{"formula": "hydroxylated (-111) face of monoclinic-phase HfO2 bearing 2.3 terminal and 2.3 bridging OH groups per square nanometer", "case": "C atom (in C8H20N2OTa; bonded to N and 3 C) of the adsorbed product of the step O-Ta(NtBu)(NEt2)2* + H2O → O-Ta(NtBu)(NEt2)(OH)* + HNEt2 (earlier: Ta(NtBu)(NEt2)3 binds at O-H and loses NEt2 as HNEt2), surface coverage 0.76 nm⁻²", "xc": "r²SCAN on r²SCAN+rVV10 geometries", "remark": "the product may have lower forms", "Bader charge of C (ground state) [e]": 0.42, "Bader charge of C (with the core hole, counting its charge) [e]": -0.67, "adsorbate's gain of Bader electrons with the core hole (which overstates the charge transfer)": 0.19}